First-principles data

* short-circuited W(110)/wurtzite Al0.67Sc0.33N(0001)/W(110) capacitor, 8 cation planes thick, ordered alloy with zigzag chains of the rarer cation, bcc W strained to fit the film, abrupt single-domain model, with 2/3 N added for each outermost cation at its top interface, polarized toward the top interface: LDA on r²SCAN+rVV10 geometries (remark: not checked against measurements; includes any change in the interface's reconstruction) uncorrected reaction energy for N uptake by the stoichiometric interface from N2 at 0 K -2.42 eV per N added